First-principles data

1. Bi2Ge3O9 (P63/m), P substituting for O (next to 1 Ge), 1 in 18: PBEsol+SOC total spin moment m$_s$ of the cell 0.999 Bohr magnetons, maximum local spin moment 0.321 Bohr magnetons, largest orbital moment magnitude on any atom 0.010 Bohr magnetons